Computed values

Q: What does RPBE give for the (0001) facet of PtK₆Sb₂ [R3̄m] (remark: relaxed again to a volume 13% larger than its try's)?
A: The adsorption energy of atomic carbon at the GGA-RPBE level is 4.92 eV.

Task: estimate the DFT-r2SCAN result for ScTe [Fm-3m].
Answer: theoretical density 5.62 g/cm³, energy above the convex hull of competing phases 78 meV atom⁻¹, cohesive energy of the solid 4.41 eV/atom and density of states at the Fermi level 0.75 per eV per atom
When ScTe (hexagonal, P63/mmc) is measured, the density is 5.65 g/cm³ (298 K).

Task: estimate the r2SCAN+rVV10 result for Sc₃BiS₆ [P2₁/m].
Answer: electron DOS mass 1.77 mₑ, hole density-of-states effective mass 1.46 mₑ, smallest splitting between the lowest and next conduction bands near the conduction band minimum 0.12 eV, minimum directional electron effective mass 0.51 mₑ, heaviest principal electron mass 8.01 mₑ and energy of the lowest opposite-spin conduction state above the conduction band minimum 0.00 eV

Q: What does DFT-r2SCAN give for Ce6YO12 [R-3] (remark: the magnetic order is undecided)?
A: The net magnetization is 0.16 μB/atom.

Q: What does DFT-r2SCAN give for a Pᵢ center in Ti₈C₃N₂ [C2/m] (remark: with one N atom pushed out of its site)?
A: The effective volume of one added phosphorus atom is 13.5 Å3.

Task: estimate the DFT-r2SCAN result for BaSr11Cu12Sc12Se36 [Imm2].
Answer: volume per atom 22.8 Å³ per atom

Task: estimate the DFT-r2SCAN result for Ru2CrSn [Fm-3m].
Answer: E_f -0.14 eV/atom

Task: estimate the r2SCAN, against HSE06's band edges result for a V_{O} center in ScBiO₄ [P2/c].
Answer: depth of the V_O donor level below the conduction band edge 0.89 eV and acceptor level above the VBM 2.46 eV

Task: estimate the DD-r2SCANH with spin-orbit coupling result for SnInCuSe₄ [I4̄].
Answer: calculated electronic band gap 1.22 eV
In experiments on SnInCuSe4 (tetragonal), the band gap is 0.71 eV.

Task: estimate the r2SCAN+U result for Ir₈Ni₇CdLa₁₆O₄₈ [P1̄].
Answer: K_0 170 GPa

Task: estimate the HSE06, as a correction to r2SCAN+rVV10 result for the (010) surface of TlSbO2 [C2/c].
Answer: HSE06 ionization potential of the most stable surface 5.02 eV and electron affinity χ calculated with HSE06 3.03 eV

Q: What does HSEsol give for PdBe₂₆Se₂₇ [F4̄3m]?
A: The calculated electronic band gap is 0.00 eV.